First-principles data

Compound  Space group  Case  Functional  Remark  Result
Li and Si co-doped wurtzite GaN (8.33% and 16.7% of cation sites, respectively)  -  0 GPa, Ga36Si8Li4N48 quasirandom supercell, single configuration  r2SCAN+rVV10  -  ECN(Ga) 3.9; mean Ga bond length 1.934 Å; ECN(Si) 3.9; mean Si bond length 1.770 Å; ECN(Li) 3.8; mean Li bond length 1.992 Å
gaseous MoOCl3⁻  -  triplet, anion of: trichlorooxomolybdenum  ωB97X-D3(BJ)  -  E_ZPE 0.171 eV; lowest harmonic vibrational frequency 70 1/cm; harmonic wavenumber of the highest-frequency mode 1032 1/cm
an isolated pair of neutral Lu and Bi atoms  -  lowest electronic state found, spin-unrestricted  scalar-relativistic r2SCAN  -  Nα − Nβ at R = 1.6 Å 0.00; Nα − Nβ at R = 1.8 Å 0.00; Nα − Nβ at R = 2 Å 0.00; Nα − Nβ at R = 2.2 Å 0.00; Nα − Nβ at R = 2.4 Å 0.00; Nα − Nβ at R = 2.6 Å 0.00
the reaction H2* → 2 H* on Si-terminated C54-TiSi2(111)  -  -  r2SCAN+rVV10//rev-vdW-DF2  the same calculation in rev-vdW-DF2 missed its lab check; DFT didn't follow the whole path  Ea from the adsorbed reactant 0.14 eV; transition-state energy referenced to the vapour-phase reactant 0.10 eV
amorphous In-Ga-Zn-O (In:Ga:Zn = 5:1:3)  -  O atom (bonded to 1 In, 1 Ga and 1 Zn at 1.86 to 2.13 Å), no defects, quench #4  LAK on r2SCAN geometries  such values missed their lab check; a learned potential made the glass  NQCC C_Q for ¹⁷O 4.37 MHz
reaction 2 Rh(acac)(CO)2(g) + 9 AlH(CH3)2(g) → Rh2Al9(s) + 2 CH3CCC(CH3)O(g) + 8 C2H2(g) + 6 CO(g) + 49/2 H2(g)  -  acac: acetylacetonate  optB88-vdW//rev-vdW-DF2  this method missed its lab check, putting depositions too far uphill  reaction energy (electronic) 26.95 eV; free energy change of the reaction at 200 °C, 1 bar of each gas 6.67 eV; free energy change of the reaction at 300 °C, 1 bar of each gas 3.27 eV; free energy change of the reaction at 400 °C, 1 bar of each gas -0.15 eV
amorphous Ga-Zn-O with Ga:Zn = 2:1  -  Zn atom (bonded to 4 O; to 5 O without the defect; 3.20 Å from the defect) at interstitial H (charge -1; as H on metal; nearest metals Ga at 1.6 Å, Ga at 1.9 Å, Ga at 2.6 Å, Zn at 2.7 Å and Zn at 3.2 Å)  HSE06 on r2SCAN geometries  such values missed their lab check; a learned potential made the glass; usually not the lowest form at this charge  ⁶⁷Zn NQCC (C_Q) -21.0 MHz
tetragonal calcium tin germanide Ca2SnGe2  P4/mbm, no. 127  cell and coordinates from the r²SCAN meta-GGA  r2SCAN  -  ρλ along the a axis at constant λ 17.5 ×10⁻¹⁶ Ω m²; c-axis ρ₀λ figure of merit in the constant-mean-free-path approximation 26.1 ×10⁻¹⁶ Ω m²; resistivity times electron mean free path (same λ for all states, from the directional mean of the conductivity) 19.7 ×10⁻¹⁶ Ω m²
clean Ge(100)-p(2×2) with buckled dimers  -  reaction BCl3 → BCl2* + Cl*, in-plane cell area 1.28 nm²  optB88-vdW//r2SCAN+rVV10  not checked against measurements  reaction energy from the separated reactants to the adsorbed products -1.14 eV
gas-phase ion-pair formation e⁻ + GaF3(NCMe) → GaF3⁻ + MeCN⁺ + e⁻  -  NCMe: acetonitrile  PBE0-D3(BJ)//ωB97X-D3(BJ)  not checked against measurements  0 K thermochemical limit for the reaction 11.08 eV
gas-phase dissociative ionization e⁻ + TaMe2 → TaMe⁺ + CH3 + 2 e⁻  -  -  CCSD(T)//ωB97X-D3(BJ)  not checked against measurements; spin-contaminated  0 K thermochemical limit for the reaction 9.95 eV
reaction CH3CH2CH2C(a) → CH3CH2CHC(a) + H(a) on Al-terminated γ-TiAl(110)  -  -  rev-vdW-DF2  not checked against measurements  reaction energy at infinite separation of the adsorbed species -0.05 eV
low-density amorphous InGaZnO4 (4.75 g/cm³)  -  O atom (bonded to 1 In, 1 Ga and 1 Zn; 2.95 Å from the defect) at an O vacancy (charge 0; the missing O was bonded to 1 In, 1 Ga and 1 Zn; nearest metals In at 1.5 Å, Zn at 1.7 Å, Ga at 2.7 Å, Zn at 2.9 Å and Zn at 3.5 Å)  LAK on r2SCAN geometries  such values missed their lab check; a learned potential made the glass; includes a lasting rearrangement of the glass  NQCC C_Q for ¹⁷O 3.50 MHz
bare alpha-Al2O3 (0001)  -  C atom (bonded to 2 H, C and Zn, and to Al of the surface; C-C 1.54 Å, C-Zn 2.02 Å, C-surface Al 2.31 Å) of intact adsorbed ZnEt2, areal coverage of 0.73 per square nanometer  HSE06 ΔSCF on r2SCAN+rVV10 geometries  not checked against measurements; at best metastable, as a reacted form is lower  core-level C 1s binding-energy shift (relative to C bonded to 2 H, C and Zn in gaseous ZnEt2) 0.63 eV
Mo(110), with half a layer of O in threefold hollows (2×1)  -  C atom (in C6H6, which has no bond to the surface; bonded to H and 2 C; one of 6 alike) of reacted Mo(C6H6)2 (split into C6H6Mo (on Mo and O) and C6H6 (with no bond to the surface)), coverage 0.89 per nm²  r2SCAN ΔSCF on r2SCAN+rVV10 geometries  not checked against measurements; other products may be lower; a charge-transfer final state, so the main line may lie higher  core-level C 1s binding-energy shift (relative to C bonded to H, 2 C and Mo in gaseous Mo(C6H6)2, after adding the adsorbate-free surface's work function) -0.40 eV; final-state (screening) part of the C 1s shift (relative to C bonded to H, 2 C and Mo in gaseous Mo(C6H6)2, after adding the adsorbate-free surface's work function) -1.35 eV
a-SiO2 (4.1 OH/nm²)  -  reaction [C4H12NSi]* + Ru(C6H6)(chd) → [C4H12NSi]Ru(C6H6)* + chd (Ru(C6H6)(chd) = (benzene)(1,3-cyclohexadiene)ruthenium) at a full inhibitor layer of bis(dimethylamino)dimethylsilane (bound by SiMe2(NMe2)2 + H* → SiC4H12N* + C2H7N; 2.1 per nm²), less one molecule per cell,, in-plane cell area 1.45 nm²  rev-vdW-DF2//r2SCAN+rVV10  not checked against measurements; one patch of a glass that a learned potential made; the reference layer relaxed to a lower form; the slab has a lower form  energy of the separated products relative to the separated reactants 2.23 eV